Calculated properties

An O atom (bonded to 2 In and 2 Zn at 1.87 to 2.26 Å) in glassy InGaZnO₄ (defect-free, quenched sample 8) was studied in r2SCAN with semicore states (remark: such values missed their lab check; a learned potential made the glass), where its NQCC C_Q for ¹⁷O equals -1.11 MHz.
Al on Si's site next to Ge on Si's site in alpha-quartz SiO2 (space group P3221) (charge 0, spin 1/2, about C1 symmetry, nucleus: Si with 4 O at 1.59 to 1.62 Å, 3.5 Å from the atom with the most spin) was studied in HSE06 hybrid DFT (remark: HSE06, which gave the structure, may spread the hole too far; the isotropic part lacks core polarization), where its smallest-magnitude principal value of the ²⁹Si hyperfine tensor equals 1.77 MHz, its intermediate-magnitude principal value of the ²⁹Si hyperfine tensor equals 2.68 MHz and its silicon-29 hyperfine interaction along the principal axis of strongest coupling equals 2.78 MHz.
The reaction Ru(dmbd)(CO)3 → C9H9O3Ru* + H* (by C-H scission; Ru(dmbd)(CO)3 = tricarbonyl(2,3-dimethylbutadiene)ruthenium) at a full inhibitor layer of ethanol (bound by EtOH → C2H5O* + ½ H2; 5.7 per nm²) on clean (0001) surface of ruthenium (1.57 nm² cell, gas at 10 Pa) was studied in transition-state theory on optB88-vdW//r2SCAN+rVV10 (remark: not checked against measurements; an unconfirmed saddle; the inhibitors move aside, over an unknown barrier; with estimated vibrations), where its log10 of the first-order rate constant for reaction of the adsorbed species, in s⁻¹, at 250 °C equals -6.8.